DFT results

Crystal, Space group, Case, expt., Method, Remark, Electron affinity [eV]
cadmium zinc selenide (CdZn4Se5), "R3m, no. 160", "(11-20) surface plane, film 8.2 angstroms in thickness", -, r2SCAN, -, 3.9
příbramite (CuSbSe2), Pnma, "(010) surface, 8.1 Å film", "CuSbSe2 (Pnma): electron affinity = 3.84 eV (hydrazine solution-processed film, from valence band edge plus gap)", PBE, -, 4.5
Ga3Te2Se, -, freestanding sheet, -, revPBE, -, 3.4
MnSbS2Br, C2/m, "(010) surface, 3.8 Å film", -, PBE, -, 4.2
tin hydride (Sn3H), -, "freestanding sheet, F-terminated in place of the outermost H", -, PBE, "doubtful: the k-points may have missed a band edge, or a crossing of bands", 6.8
AlN (aluminium nitride), -, "(10-10) surface plane, film 5.4 angstroms in thickness", "AlN (wurtzite, P63mc): electron affinity = 1.9 eV (298 K)", PBE, -, 3.0
GaAlAsSb (11-20) surface, "P3m1, no. 156", film 6.3 angstroms in thickness, -, PBEsol, -, 4.6
Ge3SSeTe (010) surface, "Cm, no. 8", film 8.0 angstroms in thickness, -, PBEsol, -, 4.3
SnGeS2Se2, "Pm, no. 6", "freestanding sheet, 2-layer stack", -, revPBE+D3(BJ), doubtful, 5.3
Cs2AgGaCl6, P-3m1, "(11-20) surface, 11.1 Å film", -, PBE, -, 3.4
Sr2ZrTiO6, I4/m, "(100) surface, 11.2 Å film", -, PBE, -, 3.2
In3P2As, P3m1, "(11-20) surface, 4.3 Å film", -, HSE06@PBE, -, 3.3